We ran DFT-r2SCAN on a (0 1 0) slab of orthorhombic HfTiS<sub>4</sub> in Cmmm, No. 65 (12.6 Å thick) and found that its electron affinity is 6.29 eV.
We ran PBE+D4 on a (11-20) slab of rhombohedral MgCdSSe in R3m, No. 160 (8.3 Å thick) and found that its electron affinity is 3.90 eV.
When a two-dimensional (2D) nanosheet of monoclinic As<sub>4</sub>P<sub>3</sub>I<sub>3</sub> in Cm, No. 8 (1 monolayer) is calculated with PBE+D4 (remark: doubtful), the electron affinity is 4.88 eV.
As measured, ZnTe (cubic, F-43m) has an electron affinity of 3.5 eV. When the (10-10) surface of wurtzite ZnTe in P63mc (3.8 Å film) is calculated with PW91, the electron affinity is 3.40 eV.
When the (010) surface of Na2MnCl4 in Pbam (5.9 Å film) is calculated with DFT-PBEsol, the electron affinity is 3.28 eV.
We ran HSE06@PBE on a two-dimensional (2D) nanosheet of monoclinic Sn<sub>2</sub>Pt<sub>2</sub>S<sub>3</sub>Se<sub>5</sub> in Pm, No. 6 (1 monolayer) (remark: doubtful) and found that its electron affinity is 4.33 eV.
When Sn<sub>Mg</sub><sup>0</sup> in a sheet of Mg<sub>2</sub>SnBr<sub>6</sub> (27-atom host supercell) is calculated with PBEsol+D3(BJ), the electron affinity is 3.63 eV.
We ran PBEsol+D3 on a two-dimensional (2D) nanosheet of monoclinic Sb<sub>4</sub>Se<sub>3</sub>Te<sub>3</sub> in Pm, No. 6 (1 monolayer) (remark: doubtful) and found that its electron affinity is 4.53 eV.
Measurements on V2O5 (Pmmn) find an electron affinity of 6.46 eV. When a (0 1 0) slab of orthorhombic vanadia in Pmmn, No. 59 (11.5 Å thick) is calculated with DFT (LDA), the electron affinity is 5.83 eV.
When a (1 1 0) slab of monoclinic Ge<sub>3</sub>Sn in C2/m, No. 12 (slab thickness 4.0 Å, H-passivated) is calculated with WC, the electron affinity is 3.04 eV.
We ran DFT-PBEsol on a (1 0 0) slab of orthorhombic SiSn in Imm2, No. 44 (slab thickness 6.3 Å, H-passivated) and found that its electron affinity is 3.35 eV.
We ran DFT (LDA) on a (11-20) slab of trigonal InGa<sub>2</sub>SbAs<sub>2</sub> in P3m1, No. 156 (4.2 Å thick) and found that its electron affinity is 3.95 eV.
When the (001) surface of MgTa2O6 in P42/mnm (4.6 Å film) is calculated with DFT-PBE, the electron affinity is 5.56 eV.
Experimentally, SnO (P4/nmm) has an electron affinity of 3.8 eV (printed film about 4 nm thick, UPS). When a two-dimensional (2D) nanosheet of α-stannous oxide (1 monolayer) is calculated with DFT (LDA), the electron affinity is 2.46 eV.
When a (0 1 0) slab of monoclinic LiAsSe<sub>2</sub> in Cc, No. 9 (10.8 Å thick) is calculated with PBE0@PBE, the electron affinity is 3.82 eV.
When a sheet of HfSTe (under +2.4% of biaxial strain in its plane) is calculated with PW91 (remark: doubtful), the electron affinity is 4.70 eV.
We ran DFT-r2SCAN on a (10-10) slab of hexagonal SnGe in P6<sub>3</sub>mc, No. 186 (slab thickness 11.2 Å, H-passivated) and found that its electron affinity is 3.82 eV.
When a (1 0 0) slab of orthorhombic HZO in Pmmn, No. 59 (3.6 Å thick) is calculated with DFT-PBE, the electron affinity is 2.50 eV.
When a sheet of Ge2BiSb3Te8 in Pm (1 layer) is calculated with HSE06@PBE (remark: doubtful), the electron affinity is 3.99 eV.
We ran DFT-PBE on a sheet of Hf3ZrSSe7 in Cm (2 layers) and found that its electron affinity is 5.25 eV.
We ran DFT-PBEsol on a (11-20) slab of rhombohedral PbCdS<sub>2</sub> in R-3m, No. 166 (8.0 Å thick) and found that its electron affinity is 3.60 eV.
When a (110) slab of zinc(II) sulfide (thickness ≈ 10 Å) is calculated with DFT (LDA), the electron affinity is 3.94 eV.
When a two-dimensional (2D) nanosheet of rhombohedral gallium(II) sulfide in R3m, No. 160 (1 monolayer) is calculated with PBE+D3, the electron affinity is 3.53 eV.
We ran r²SCAN+rVV10 on a two-dimensional (2D) nanosheet of rhombohedral chromium silicon telluride in R-3, No. 148 (3L) and found that its electron affinity is 4.51 eV.
When a two-dimensional (2D) nanosheet of monoclinic Bi<sub>2</sub>Sb<sub>2</sub>Se<sub>3</sub>Te<sub>3</sub> in Cm, No. 8 (2L) is calculated with RPBE+D3 (remark: doubtful), the electron affinity is 4.77 eV.
When a (001) slab of rubidium fluoride (thickness ≈ 11 Å, K substituted for the outermost Rb) is calculated with DFT-HSE06, the electron affinity is 0.84 eV.
We ran DFT-PBE on a (11-20) film of GeTe (about 13 Å thick, with Cd for the outermost Ge) and found that its electron affinity is 4.21 eV.
We ran DFT (LDA) on the (11-20) surface of CdZnS2 in P3m1 (3.9 Å film) and found that its electron affinity is 3.67 eV.
We ran DFT-r2SCAN on a (1 1 0) slab of germanium(IV) sulfide-II (13.8 Å thick) and found that its electron affinity is 4.60 eV.
We ran DFT-PBE on a (0 1 0) slab of monoclinic B<sub>4</sub>N<sub>3</sub>P in Cm, No. 8 (4.1 Å thick) and found that its electron affinity is 5.76 eV.
We ran DFT-PBE on a two-dimensional (2D) nanosheet of 2H-WSSe (3L) (remark: doubtful) and found that its electron affinity is 3.28 eV.
We ran DFT (LDA) on the (100) surface of Zn5S4Se in Imm2 (7.7 Å film) and found that its electron affinity is 3.77 eV.